compound & space group & case & theory & remark & result \\
\hline
aqueous conversion of [Ga(C5H8NO2)(H2O)4]²⁺ (octahedral, singlet, ligand bound by 1 amine N and 1 carboxyl O) to [Ga(C5H9NO2)(OH)(H2O)3]²⁺ (trigonal bipyramidal, singlet, ligand bound by 1 carboxyl O, protonated at amine N) & - & balanced by liquid water; ligand, in any protonation state: L-prolinate & r²SCAN-D4/SMD//B3LYP-D4 with no outer waters & not checked against measurements & standard Gibbs energy change at 25 °C 9.7 kJ/mol \\
monoclinic InGaZnO$_4$ & P2/m & W–O complex (W$_{In}$–O$_{i}$), with an ordered cation distribution, In sublattice site surrounded by 6 O at 2.19 Å on average, net spin moment 0 μB when the charge is +3 and 1 μB when it is +2, in a metastable geometry when it is +3 & r²SCAN & one charge is never the lowest (negative U); from an extrapolated curve; such values missed their lab check & relaxation energy (charge +3, from the geometry of charge +2) 2.59 eV; Huang Rhys factor (charge +3, from the geometry of charge +2) 81; relaxation energy (charge +2, from the geometry of charge +3) 2.06 eV; Huang Rhys factor (charge +2, from the geometry of charge +3) 77 \\
Ta5N6 & P63/mcm & Ge on N's site & r²SCAN & - & Bader charge of Ge -0.64 e; magnetic moment of Ge 0 μB; relaxation volume 9.7 Å³; shortest Ge-Ta distance 2.39 Å; shortest Ge-N distance 2.60 Å \\
clean Mo(110) surface & - & Pt atom (bonded to 4 C, and to 4 Mo of the surface) of intact adsorbed Pt(MeCp)Me3, at a coverage of 0.89/nm² & PBEsol ΔSCF on r²SCAN+rVV10 geometries & not checked against measurements; partly dissociated, with a bond stretched by over 18%; less sure for a transition metal in a compound & core-level Pt 4f7/2 binding-energy shift (relative to Pt bonded to 8 C in gaseous Pt(MeCp)Me3, after adding the adsorbate-free surface's work function) -1.34 eV \\
bare (10$\bar{1}$0) face of AlN & - & surface N atom (bonded to 2 Al, and to Ta of the adsorbate; 0.3 Å above the adsorbate-free surface's top heavy atom) beside reacted TaCl5 (split into Cl4Ta (on Al and N) and Cl (on Al)), at a coverage of 1.08/nm² & r²SCAN ΔSCF on r²SCAN+rVV10 geometries & its lab check passed, but had no case like this; other products may be lower & core-level N 1s binding energy (from the vacuum level of the adsorbate-free surface, calibrated to one measured line) 401.73 eV; core-level N 1s binding-energy shift (relative to the substrate's own line) 0.62 eV; initial-state part of the N 1s shift (relative to the substrate's own line) 1.06 eV; final-state (screening) part of the N 1s shift (relative to the substrate's own line) -0.44 eV \\
BaF$_2$ (111) & - & reaction Ba(CO)2* + 2 F* → Ba vacancy + BaF2(CO)2(g) at a top Ba atom (originally bonded to 7 F), 1.48 nm^2 surface supercell & r²SCAN+rVV10 & not checked against measurements; a state may be metastable & desorption energy of the etch product 5.84 eV \\
bare wurtzite ZnO(10-10) & - & N atom (in H3N2; bonded to 2 H and N, and to Zn of the surface) of the adsorbed product of the step N2H4 → NHNH2* + H* (N2H4 dissociates at a bond to H), coverage 0.75 per nm² & PBEsol ΔSCF on r²SCAN+rVV10 geometries & not checked against measurements; the product may have lower forms & core-level N 1s binding-energy shift (relative to N bonded to 2 H and N in gaseous N2H4) -0.44 eV \\
Cl-terminated ($\bar{1}$11) surface of monoclinic HfO$_2$ with 9.2 Cl atoms per nm² & - & reaction Hf* + Cl* + H2O(g) → Hf(OH)* + HCl(g) at a top Hf atom (originally bonded to 4 O and 3 Cl), 1.31 nm^2 surface supercell & r²SCAN+rVV10 & not checked against measurements; a state may be metastable; includes the strain of a crowded layer; may include a rearrangement of the surface & reaction energy of the ligand's uptake -1.08 eV \\